First-principles data

Formula, Symmetry, Theory, Remark, Result
BiLaMn, P2_1/m, r2SCAN+rVV10, -, magnetic moment per atom 0.00 μ_B/atom
LiMgMnMoO4, I-4m2, r2SCAN+U, -, ρ_calc 5.06 g cm⁻³; decomposition energy ΔEd (compound minus competing phases) 15 meV/atom
F3LiMn, R3c, r2SCAN+U, -, formation energy per atom -3.03 eV per atom
HgI6W, P-1, r2SCAN+rVV10, the magnetic order is undecided, largest atom-resolved magnetic moment 0.71 Bohr magnetons; μ_0M_s 0.00 T; E(lowest non-FM order) − E(FM) -1 meV per magnetic atom
CuGa2RhS5, Cm, r2SCAN+rVV10, -, ρ_calc 4.58 g cm⁻³; decomposition energy ΔEd (compound minus competing phases) 14 meV/atom; E_coh per atom 4.20 eV per atom
WGe2, Pnma, G0W0@HSE06 with spin-orbit coupling, -, "E_inv (G0W0, negative for inverted bands) -1.18 eV; G₀W₀ margin of the topological class 0.31 eV"
MnO4Ru, I4_1md, r2SCAN+U, the magnetic order is undecided, magnetic moment per atom 0.00 μ_B/atom
BeP2Zn(010), Pca2_1, r²SCAN, -, E_surf 0.71 J/m²